crystal	case	method	remark	result
α-cristobalite SiO₂(101) surface with 4.9 single silanol groups per nm²	surface O atom (bonded to Si, and to Si of the adsorbate; 0.3 Å below the adsorbate-free surface's top heavy atom) beside the adsorbed product of the step O-H* + SiH2(NHtBu)2 → O-SiH2(NHtBu)* + tBuNH2, 0.61 nm⁻² coverage	PBEsol ΔSCF on r²SCAN+rVV10 geometries	its lab check passed, but had no case like this; the product may have lower forms	core-level O 1s binding energy (from the vacuum level of the adsorbate-free surface, calibrated to one measured line) 537.89 eV; core-level O 1s binding-energy shift (relative to the substrate's own line) -0.05 eV
monoclinic HfO2(001) between TiN(111) electrodes	N atom (bonded to 6 Ti at 2.10 to 2.18 Å; 3.6 Å into the electrode from the electrode's outer plane) in a stack	r²SCAN ΔSCF	atoms' shifts narrowly missed their lab check; one small model of the interface	core-level N 1s binding energy (from the Fermi level, calibrated to one measured line) 397.08 eV; core-level N 1s binding-energy shift (relative to the mean line inside the electrode) 0.00 eV